initially adsorbate-free Cu(100) slab with Cl added at an areal density of 3.9 nm⁻², recoil ejection of Cu from the surface, outward normal recoil of Cu (8 Cu-Cu, 1 Cu-Cl surface bonds, depth 1.69 Å below the top atom), cell area 1.01 nm², 0 K by r²SCAN+rVV10 on r²SCAN geometries (remark: the same calculation in r2SCAN missed its lab check on differences between elements' cohesive energies) -> ΔE for removal of neutral Cu to infinity (all atoms frozen) 4.67 eV
(2×1)-reconstructed Si0.5Ge0.5(100) surface with every dimer atom capped by a single H, recoil ejection of SiH from the surface, kick along the outward normal to the group SiH as a whole, which has 2 Si-Ge and 1 Si-Si bonds to the surface and whose Si lies 1.50 Å below the highest atom, 1.22 nm² cell at 0 K by RPBE on r²SCAN geometries (remark: not checked against measurements) -> neutral SiH removal energy at frozen geometry 5.95 eV
OH-bearing amorphous Al2O3, rearranged, recoil ejection of Al(OH) from the surface, center-of-mass impulse on Al(OH) along the outward normal, with its Al atom 1.63 Å below the highest atom and 3 Al-O bonds to the substrate, cell area 1.11 nm², T = 0 K by r²SCAN+rVV10 on r²SCAN geometries (remark: not checked against measurements; a learned potential made the glass) -> neutral Al(OH) removal energy at frozen geometry 12.23 eV
chlorine-terminated silicon (111) surface with one Cl on each topmost atom, recoil ejection of Cl from the surface, PKA: outermost Cl, Cl-Si bonds to the surface: 1, polar angle 50° from the outward normal, random unblocked azimuth, 1.15 nm² cell, 0 K by r²SCAN (remark: this method missed its lab check on differences between elements' cohesive energies) -> ΔE for removal of neutral Cl to infinity (all atoms frozen) 4.02 eV
m-HfO2(001), bare and reconstructed, then with O replaced by 2 Cl at 2.8 per nm², recoil ejection of HfCl from the surface, HfCl with its bridging ligands kicked collectively along the outward normal, 4 Hf–O + 1 Hf–Cl + 1 Cl–Hf bonds to the surface, Hf depth 3.39 Å below the top atom, cell area 1.06 nm², 0 K by r²SCAN+rVV10 on r²SCAN geometries (remark: not checked against measurements) -> neutral HfCl removal energy at frozen geometry 21.45 eV
initially adsorbate-free Al(110) slab with Cl added at an areal density of 4.4 nm⁻², recoil ejection of Al from the surface, outward normal recoil of Al (7 Al-Al, 2 Al-Cl surface bonds, depth 2.12 Å below the top atom), cell area 0.90 nm², 0 K by r²SCAN (remark: this method missed its lab check on differences between elements' cohesive energies) -> ΔE for removal of neutral Al to infinity (all atoms frozen) 4.14 eV